Crystal, Symmetry, Functional, Density of electronic states g(E) within roughly 0.4 eV on either side of the Fermi level [states/eV per atom]
NbMoAl10, R-3, r²SCAN, 0.207